Simulation summary

Ir self-interstitial diffusion along the Σ3 (112)[1-10] symmetric tilt GB in CsCl-type IrAl by PBEsol (remark: not checked against measurements) => defect segregation energy with respect to bulk IrAl (negative = bound) -2.70 eV